| Formula | Space group | Functional | Result |
|---|---|---|---|
| LaBiAl2O6 | Cmc2_1 | r²SCAN | density-of-states mass of the electrons 4.53 mₑ; density-of-states mass of the holes 4.04 mₑ; electron mass in the lightest direction 0.70 mₑ; electron mass in the heaviest direction 3.73 mₑ; electrons' distance to the next band at their edge 0.03 eV; holes' least distance to the next band, among the states near their edge 0.00 eV |
| Na3Ni2TaO6 | C2/m | r2SCAN+U+rVV10, without spin-orbit coupling, at 300 K | density-of-states mass of the electrons 5.21 mₑ; density-of-states mass of the holes 4.65 mₑ |
| Li3Zn2Be2Al3S10 | I-42d | r²SCAN | density-of-states mass of the electrons 0.42 mₑ; density-of-states mass of the holes 1.65 mₑ; electrons' least distance to the next band, among the states near their edge 0.00 eV; electron mass in the lightest direction 0.36 mₑ; electron mass in the heaviest direction 0.58 mₑ; distance from the electrons' edge to the other spin's 0.00 eV |
| Na2Bi2HfTi2O10 | P2_1/c | r2SCAN+rVV10 | density-of-states mass of the electrons 3.22 mₑ; density-of-states mass of the holes 13.11 mₑ; electrons' least distance to the next band, among the states near their edge 0.00 eV; electron mass in the lightest direction 0.83 mₑ; distance from the electrons' edge to the other spin's 0.00 eV; electrons' distance to the next band at their edge 0.00 eV |
| 6H-BN | - | r2SCAN+rVV10, without spin-orbit coupling, at 300 K | density-of-states mass of the electrons 1.63 mₑ; density-of-states mass of the holes 1.57 mₑ |
| La3CuSnSe7 | P6_3 | r2SCAN+rVV10, without spin-orbit coupling, at 300 K | density-of-states mass of the electrons 1.28 mₑ; density-of-states mass of the holes 2.11 mₑ |
| BeTe | F-43m | r2SCAN+rVV10 | density-of-states mass of the electrons 1.02 mₑ; density-of-states mass of the holes 1.39 mₑ; electrons' least distance to the next band, among the states near their edge 0.66 eV; electron mass in the lightest direction 0.37 mₑ; electron mass in the heaviest direction 0.37 mₑ; distance from the electrons' edge to the other spin's 0.00 eV |
| CaAs2O6 | P-31m | r2SCAN+rVV10 | density-of-states mass of the electrons 0.48 mₑ; density-of-states mass of the holes 17.35 mₑ; electrons' least distance to the next band, among the states near their edge 1.61 eV; electron mass in the lightest direction 0.43 mₑ; electron mass in the heaviest direction 0.66 mₑ; distance from the electrons' edge to the other spin's 0.00 eV |
| K2AgNbS4 | Fddd | r2SCAN+rVV10 | density-of-states mass of the electrons 4.30 mₑ; density-of-states mass of the holes 2.60 mₑ; electrons' least distance to the next band, among the states near their edge 0.00 eV; electron mass in the lightest direction 1.90 mₑ; electron mass in the heaviest direction 3.37 mₑ; distance from the electrons' edge to the other spin's 0.00 eV |
| ZnBe4Se5 | P2_1 | r2SCAN+rVV10, without spin-orbit coupling, at 300 K | density-of-states mass of the electrons 1.88 mₑ; density-of-states mass of the holes 1.34 mₑ |
| Ge3SiO8 | Cmmm | r²SCAN | density-of-states mass of the electrons 0.32 mₑ; density-of-states mass of the holes 1.37 mₑ; electrons' least distance to the next band, among the states near their edge 2.96 eV; electron mass in the lightest direction 0.28 mₑ; electron mass in the heaviest direction 0.35 mₑ; distance from the electrons' edge to the other spin's 0.00 eV |
| ZnBeS2 | Pca2_1 | r²SCAN | density-of-states mass of the electrons 0.52 mₑ; density-of-states mass of the holes 1.48 mₑ; electrons' least distance to the next band, among the states near their edge 0.08 eV; electron mass in the lightest direction 0.35 mₑ; electron mass in the heaviest direction 1.13 mₑ; distance from the electrons' edge to the other spin's 0.00 eV |
| MgBe3S4 | I-42m | a calculation of effective masses (r2SCAN on HSE06's structure, without spin-orbit coupling) | density-of-states mass of the electrons 0.44 mₑ; density-of-states mass of the holes 2.01 mₑ; mean hole mass 0.93 mₑ; electrons' least distance to the next band, among the states near their edge 1.70 eV; electron mass in the lightest direction 0.36 mₑ; electron mass in the heaviest direction 0.65 mₑ |
| KNaAg4V2O8 | P-1 | r2SCAN+rVV10 | density-of-states mass of the electrons 1.54 mₑ; density-of-states mass of the holes 3.04 mₑ; electrons' least distance to the next band, among the states near their edge 0.70 eV; electron mass in the lightest direction 0.84 mₑ; electron mass in the heaviest direction 2.47 mₑ; distance from the electrons' edge to the other spin's 0.00 eV |
| Ag16Cd7PdSi8Se24S8 | Cm | r2SCAN, without spin-orbit coupling, at 300 K | density-of-states mass of the electrons 0.62 mₑ; density-of-states mass of the holes 1.66 mₑ |
| InAsO4 | P2/c | r2SCAN+rVV10 | density-of-states mass of the electrons 0.23 mₑ; density-of-states mass of the holes 8.30 mₑ; electrons' least distance to the next band, among the states near their edge 3.29 eV; electron mass in the lightest direction 0.21 mₑ; electron mass in the heaviest direction 0.26 mₑ; distance from the electrons' edge to the other spin's 0.00 eV |
| LiSrAs | P6_3/mmc | r2SCAN+rVV10, without spin-orbit coupling, at 300 K | density-of-states mass of the electrons 1.32 mₑ; density-of-states mass of the holes 0.87 mₑ |
| Mg7Cd8SnSi16P32 | P2 | r2SCAN, without spin-orbit coupling, at 300 K | density-of-states mass of the electrons 0.43 mₑ; density-of-states mass of the holes 3.64 mₑ |
| NaLi5MgTe4 | Cmcm | r2SCAN+rVV10 | density-of-states mass of the electrons 0.39 mₑ; density-of-states mass of the holes 2.29 mₑ; electrons' least distance to the next band, among the states near their edge 0.26 eV; electron mass in the lightest direction 0.32 mₑ; electron mass in the heaviest direction 0.49 mₑ; distance from the electrons' edge to the other spin's 0.00 eV |
| Cs4AuI3 | P4/mmm | r2SCAN+rVV10 | density-of-states mass of the electrons 1.30 mₑ; density-of-states mass of the holes 1.63 mₑ; electrons' least distance to the next band, among the states near their edge 0.78 eV; electron mass in the lightest direction 0.30 mₑ; electron mass in the heaviest direction 1.73 mₑ; distance from the electrons' edge to the other spin's 0.00 eV |
| Cu2AlBS4 | I-4 | a calculation of effective masses (r2SCAN on HSE06's structure, without spin-orbit coupling) | density-of-states mass of the electrons 0.48 mₑ; density-of-states mass of the holes 2.35 mₑ; mean hole mass 1.73 mₑ; electrons' least distance to the next band, among the states near their edge 0.65 eV; electron mass in the lightest direction 0.41 mₑ; electron mass in the heaviest direction 0.71 mₑ |
| AsS3 | I2_13 | r2SCAN+rVV10, without spin-orbit coupling, at 300 K | density-of-states mass of the electrons 7.17 mₑ; density-of-states mass of the holes 5.19 mₑ |
| Ca7Ag16CdTe16 | P2/m | r2SCAN, without spin-orbit coupling, at 300 K | density-of-states mass of the electrons 0.56 mₑ; density-of-states mass of the holes 1.13 mₑ |
| Sr2HfSiO6 | Fm-3m | r²SCAN | density-of-states mass of the electrons 1.84 mₑ; density-of-states mass of the holes 5.15 mₑ; electrons' least distance to the next band, among the states near their edge 0.00 eV; electron mass in the lightest direction 0.82 mₑ; electron mass in the heaviest direction 0.82 mₑ; distance from the electrons' edge to the other spin's 0.00 eV |